Computed values

PET-MAD-S 1.6 (machine-learned potential) predicts that ordered In0.4Ga0.6P (Cm) has a heat of formation of -0.44 eV/atom.
PBEsol gives Al4In2PAs5 (Pm) a heat of formation of -0.36 eV/atom.